Computed values

* Ti2Pt2Pd (P4/mbm, no. 127), (1 0 0) face, slab thickness = 3.6 Å: r²SCAN surface energy per unit area 1.90 J/m²
* Pb3S2Se (Immm, no. 71), (1 0 0) face, slab thickness = 8.4 Å: HISS calculated bandgap 2.08 eV
* L12 Pd3Sn, iridium atom occupying a palladium lattice site, 1 out of 24: HSE (remark: doubtful: it includes the strain energy of another functional's geometry) substitution energy E_sub 1.39 eV
* K2NaRhF6 (Fm-3m, no. 225), (1 1 0) face, slab thickness = 8.9 Å: HSE EA 2.61 eV
* Mg2Zn4S3Se3 (Pm, no. 6): mTASK calculated largest energy gap near the Fermi level 3.817 eV, calculated E_gap (HOMO-LUMO) 3.817 eV
* LaYFe2CGe2 (Cm, no. 8), neutral carbon vacancy, cell size N_atoms = 28: GGA-PBEsol near-Fermi-level density of states (DOS, window half-width ≈ 0.4 eV) 0.690 states/eV per atom, spin polarization ratio near the Fermi energy -11.46 %, total magnetic moment per cell 1.018 Bohr magnetons, highest spin magnetic moment among all atomic sites 1.245 Bohr magnetons
* Ti4C3S (P6_3/mmc, no. 194), fluorine atom occupying a carbon lattice site (site 2 of 2), 16.7% F doping: HSE near-Fermi-level density of states (DOS, window half-width ≈ 0.4 eV) 0.318 states/eV per atom
* dicopper tin trisulfide (Fdd2, no. 43), (0 1 0) face, slab thickness = 5.7 Å: r²SCAN EA 4.88 eV
* lautite (CuAsS) (Pnma), Br substituting for S, 1 in 8: r2SCAN+D3(BJ)-ATM near-Fermi-level density of states (DOS, window half-width ≈ 0.4 eV) 0.177 states/eV per atom
* Mg4Zn3 (R-3, no. 148), neutral magnesium vacancy (next to 2 Mg and 6 Zn), cell size N_atoms = 28: LDA near-Fermi-level density of states (DOS, window half-width ≈ 0.4 eV) 0.303 states/eV per atom
* SrNiSi2 (R3m, no. 160), (11-20) face, slab thickness = 7.8 Å: GGA-PBEsol near-Fermi-level density of states (DOS, window half-width ≈ 0.2 eV) 0.530 states/eV per atom
* Nb4AlC2P (P-6m2, no. 187), (11-20) face, slab thickness = 7.9 Å: LDA calculated bandgap 0.00 eV
* ScIrAl2, slab model of the (001) surface, around 14 Å in thickness, indices relative to the ordered structure's axes, outermost Al exchanged for Tl: HSE work function Φ 3.93 eV
* MoOBr4 (I4, no. 79), neutral oxygen vacancy, cell size N_atoms = 30: rVV10 total magnetic moment per cell 2 Bohr magnetons, highest spin magnetic moment among all atomic sites 0.443 Bohr magnetons
* MgZrNi2 (Amm2, no. 38), (0 1 0) face, slab thickness = 5.0 Å: HSE calculated bandgap 0.00 eV
* TlIrCrO6 (P312, no. 149), neutral copper at an interstitial site, cell size N_atoms = 27: LDA near-Fermi-level density of states (DOS, window half-width ≈ 0.4 eV) 0.603 states/eV per atom, spin polarization ratio near the Fermi energy 36.24 %, total magnetic moment per cell 1.46 Bohr magnetons, highest spin magnetic moment among all atomic sites 1.364 Bohr magnetons